tetragonal BaCuSi<sub>4</sub>O<sub>10</sub> (Han blue) (P4/ncc) by r2SCAN -> bandgap pressure coefficient α<sub>P</sub> 10.8 meV/GPa, calculated hydrostatic deformation potential of the gap (dE_g/dlnV) -0.95 eV, calculated derivative of the smallest direct gap with respect to ln V -2.42 eV, logarithmic volume derivative of the magnetic moment 0.02, inverse volume compressibility 88.1 GPa
MgNb3O8 (Cm) by r2SCAN -> bandgap pressure coefficient α<sub>P</sub> -34.3 meV/GPa, calculated hydrostatic deformation potential of the gap (dE_g/dlnV) 4.50 eV, calculated derivative of the smallest direct gap with respect to ln V 5.69 eV, logarithmic volume derivative of the magnetic moment 13.4, inverse volume compressibility 131 GPa
Sr3ZnPdO6 (R-3c) by r2SCAN -> bandgap pressure coefficient α<sub>P</sub> 9.4 meV/GPa, calculated hydrostatic deformation potential of the gap (dE_g/dlnV) -1.13 eV, calculated derivative of the smallest direct gap with respect to ln V -1.39 eV, inverse volume compressibility 120 GPa
orthorhombic As<sub>4</sub>Ba<sub>2</sub>Sr (Fdd2) by r2SCAN+rVV10 -> bandgap pressure coefficient α<sub>P</sub> -42.1 meV/GPa, calculated hydrostatic deformation potential of the gap (dE_g/dlnV) 1.61 eV, calculated derivative of the smallest direct gap with respect to ln V 1.61 eV, inverse volume compressibility 38.3 GPa
trigonal Ba<sub>3</sub>H<sub>12</sub>Ir<sub>2</sub> (P-3m1) by r2SCAN -> bandgap pressure coefficient α<sub>P</sub> 3.9 meV/GPa, calculated hydrostatic deformation potential of the gap (dE_g/dlnV) -0.14 eV, calculated derivative of the smallest direct gap with respect to ln V -0.47 eV, inverse volume compressibility 36.7 GPa
Li3Sr2C6O6N6F (P63/m) by r2SCAN -> bandgap pressure coefficient α<sub>P</sub> -34.3 meV/GPa, calculated hydrostatic deformation potential of the gap (dE_g/dlnV) 2.36 eV, calculated derivative of the smallest direct gap with respect to ln V 2.36 eV, inverse volume compressibility 68.9 GPa
monoclinic ordered Hf<sub>0.5</sub>Zr<sub>0.5</sub>Se<sub>2</sub> (C2/m) by r2SCAN+rVV10 -> bandgap pressure coefficient α<sub>P</sub> -122 meV/GPa, calculated hydrostatic deformation potential of the gap (dE_g/dlnV) 3.27 eV, calculated derivative of the smallest direct gap with respect to ln V 1.88 eV, inverse volume compressibility 26.9 GPa
arsenopyrite-type AsFeSe by r2SCAN -> bandgap pressure coefficient α<sub>P</sub> 9.6 meV/GPa, calculated hydrostatic deformation potential of the gap (dE_g/dlnV) -1.30 eV, calculated derivative of the smallest direct gap with respect to ln V -1.28 eV, inverse volume compressibility 135 GPa